Computed values

ordered In0.5Al0.5Se (#140)
functional: r2SCAN+rVV10
modulus of rigidity: 26.6 GPa
elastic modulus (E): 64.7 GPa
Poisson ratio (ν): 0.22
volumetric mass density: 4.96 g/cm³
incompressibility K: 37.7 GPa
universal anisotropy: 0.34

CuNiSiSr (#164)
functional: r²SCAN
modulus of rigidity: 39.3 GPa
elastic modulus (E): 101 GPa
Poisson ratio (ν): 0.28
volumetric mass density: 5.24 g/cm³
incompressibility K: 74.4 GPa
universal anisotropy: 2.5

CoFe5Si2 (#115)
functional: r²SCAN
modulus of rigidity: 82.7 GPa
elastic modulus (E): 216 GPa
Poisson ratio (ν): 0.31
volumetric mass density: 7.44 g/cm³
incompressibility K: 187 GPa
universal anisotropy: 2.9

NiAs-type IrSn (P63/mmc)
functional: r²SCAN
modulus of rigidity: 63.4 GPa
elastic modulus (E): 169 GPa
Poisson ratio (ν): 0.34
volumetric mass density: 13.3 g/cm³
incompressibility K: 171 GPa
universal anisotropy: 1.6

BaLaON (R3m)
functional: r²SCAN
modulus of rigidity: 19.2 GPa
elastic modulus (E): 53.8 GPa
Poisson ratio (ν): 0.40
volumetric mass density: 6.37 g/cm³
incompressibility K: 93.5 GPa
universal anisotropy: 16

Ga6NiSr (#123)
functional: r²SCAN
modulus of rigidity: 40.5 GPa
elastic modulus (E): 103 GPa
Poisson ratio (ν): 0.27
volumetric mass density: 6.41 g/cm³
incompressibility K: 75.6 GPa
universal anisotropy: 0.12

Ag6Au3In2 (#12)
functional: r²SCAN
modulus of rigidity: 24.0 GPa
elastic modulus (E): 67.0 GPa
Poisson ratio (ν): 0.40
volumetric mass density: 12.3 g/cm³
incompressibility K: 108 GPa
universal anisotropy: 1.9

Nb3C2P (P63/mmc)
functional: r²SCAN
modulus of rigidity: 154 GPa
elastic modulus (E): 386 GPa
Poisson ratio (ν): 0.25
volumetric mass density: 7.24 g/cm³
incompressibility K: 257 GPa
universal anisotropy: 0.38

CaGa3LaS7 (#4)
functional: r²SCAN
modulus of rigidity: 22.6 GPa
elastic modulus (E): 59.4 GPa
Poisson ratio (ν): 0.31
volumetric mass density: 3.54 g/cm³
incompressibility K: 52.6 GPa
universal anisotropy: 0.64

MgCrRh4Ga2 (P4/mmm)
functional: r²SCAN
modulus of rigidity: 96.5 GPa
elastic modulus (E): 248 GPa
Poisson ratio (ν): 0.28
volumetric mass density: 9.51 g/cm³
incompressibility K: 190 GPa
universal anisotropy: 0.30

Cl6Na2Re (#148)
functional: r2SCAN+rVV10
modulus of rigidity: 9.5 GPa
elastic modulus (E): 23.8 GPa
Poisson ratio (ν): 0.25
volumetric mass density: 3.42 g/cm³
incompressibility K: 14.9 GPa
universal anisotropy: 0.87

AgSnTi2 (#123)
functional: r²SCAN
modulus of rigidity: 62.4 GPa
elastic modulus (E): 158 GPa
Poisson ratio (ν): 0.27
volumetric mass density: 7.35 g/cm³
incompressibility K: 113 GPa
universal anisotropy: 0.65

Mg3Rh2Ga4 (C2/m)
functional: r²SCAN
modulus of rigidity: 44.0 GPa
elastic modulus (E): 115 GPa
Poisson ratio (ν): 0.31
volumetric mass density: 6.28 g/cm³
incompressibility K: 99.1 GPa
universal anisotropy: 1.6

C10H6BrN3S (P-1)
functional: r2SCAN+rVV10
modulus of rigidity: 4.5 GPa
elastic modulus (E): 12.0 GPa
Poisson ratio (ν): 0.32
volumetric mass density: 1.90 g/cm³
incompressibility K: 10.8 GPa
universal anisotropy: 8.9

Al3CuPd4 (#123)
functional: r²SCAN
modulus of rigidity: 49.5 GPa
elastic modulus (E): 135 GPa
Poisson ratio (ν): 0.37
volumetric mass density: 8.51 g/cm³
incompressibility K: 171 GPa
universal anisotropy: 3.9

GeO5SrTi (#15)
functional: r²SCAN
modulus of rigidity: 49.3 GPa
elastic modulus (E): 131 GPa
Poisson ratio (ν): 0.33
volumetric mass density: 4.69 g/cm³
incompressibility K: 122 GPa
universal anisotropy: 5.8

Sr3Ir2Ge4 (C2/m)
functional: r²SCAN
modulus of rigidity: 35.3 GPa
elastic modulus (E): 89.9 GPa
Poisson ratio (ν): 0.27
volumetric mass density: 7.48 g/cm³
incompressibility K: 65.6 GPa
universal anisotropy: 0.87

spinel Co2MgO4
functional: r2SCAN+U
modulus of rigidity: 86.3 GPa
elastic modulus (E): 228 GPa
Poisson ratio (ν): 0.32
volumetric mass density: 5.18 g/cm³
incompressibility K: 215 GPa
universal anisotropy: 0.89

AgAlHg2S4 (#121)
functional: r²SCAN
modulus of rigidity: 16.9 GPa
elastic modulus (E): 46.5 GPa
Poisson ratio (ν): 0.38
volumetric mass density: 5.86 g/cm³
incompressibility K: 63.2 GPa
universal anisotropy: 0.97

CoB (I41/amd)
functional: r²SCAN
modulus of rigidity: 162 GPa
elastic modulus (E): 415 GPa
Poisson ratio (ν): 0.28
volumetric mass density: 7.55 g/cm³
incompressibility K: 308 GPa
universal anisotropy: 0.20
expt.: CoB (Pnma): density 7.25 g/cm³ (291 K)

Cu3La4Pt (#25)
functional: r²SCAN
modulus of rigidity: 10.8 GPa
elastic modulus (E): 30.5 GPa
Poisson ratio (ν): 0.41
volumetric mass density: 7.74 g/cm³
incompressibility K: 57.6 GPa
universal anisotropy: 1.3

BNb4Si (#124)
functional: r²SCAN
modulus of rigidity: 135 GPa
elastic modulus (E): 335 GPa
Poisson ratio (ν): 0.24
volumetric mass density: 7.58 g/cm³
incompressibility K: 213 GPa
universal anisotropy: 0.12

Au3LaPd2 (#44)
functional: r²SCAN
modulus of rigidity: 42.9 GPa
elastic modulus (E): 116 GPa
Poisson ratio (ν): 0.35
volumetric mass density: 13.5 g/cm³
incompressibility K: 129 GPa
universal anisotropy: 0.47

C13H17NO3 (P-1)
functional: r2SCAN+rVV10
modulus of rigidity: 5.8 GPa
elastic modulus (E): 15.0 GPa
Poisson ratio (ν): 0.31
volumetric mass density: 1.35 g/cm³
incompressibility K: 12.0 GPa
universal anisotropy: 2.5